DFT results

* the aqueous conversion of [Co(HO2)(H2O)5]²⁺ (octahedral, quintet, ligand bound by 1 O, protonated at O) to [Co(HO2)(H2O)5]²⁺ (octahedral, singlet, ligand bound by 1 O, protonated at O), ligand, in any protonation state: peroxide: PBE0-D3(BJ)/SMD//B3LYP-D4 with no outer waters (remark: not checked against measurements; a ligand is largely a radical, so the oxidation state is only formal) standard Gibbs free energy change at 25 °C 97.9 kJ mol⁻¹
* OH/H-terminated Si(100)-(2×1) (one of each per dimer, all OH on the same side of the dimer row), band of the O-H stretch of hydrogen-bonded OH bonded to Si (one mode per cell) at the reacting site after the step O-H* + Hf(NEtMe)4 → O-Hf(NEtMe)3* + HNEtMe, 1.2 nm² supercell: r2SCAN+rVV10 (remark: the product may have lower forms) harmonic vibrational frequency 3067 cm-1, harmonic frequency with H replaced by D 2244 cm-1
* amorphous InGaZnO4 of low density (5.24 g/cm³), Zn atom (bonded to 3 O; to 4 O without the defect; 3.74 Å from the defect) at an O vacancy holding one H (charge +1; as H on metal; the missing O was bonded to 2 In, 1 Ga and 1 Zn; nearest metals Ga at 1.8 Å, Zn at 2.0 Å, In at 2.5 Å, In at 3.1 Å and In at 3.7 Å): HSE06 on r2SCAN geometries (remark: such values missed their lab check; a learned potential made the glass) zinc-67 quadrupolar coupling C_Q 54.7 MHz
* hexagonal La2O3 (space group P-3m1), Ag on La's site, with the pure elements as reservoirs: r2SCAN with HSE06 band edges (remark: not checked against measurements) midgap formation energy 7.97 eV, stable charge state q at midgap E_F -2 e